When a N vacancy defect neighboring B replacing Si in β-Si3N4 (charge -1, spin 1/2, on the N site with 3 Si at a mean 1.73 Å, about Cs symmetry, nucleus: N with 3 Si at 1.71 to 1.78 Å, 1.78 Å from the atom with the most spin) is calculated with DD-PBE0 on HSE06 geometries (remark: this charge is never the stable one), the ¹⁴N isotropic hyperfine coupling constant is 17.1 MHz, the ¹⁴N dipolar HFCC A_dip (A∥ = A_iso + 2A_dip) is 1.04 MHz, the quadrupolar coupling constant CQ for nitrogen-14 is -2.33 MHz and the Voronoi atomic spin population ρ is 0.024 electrons.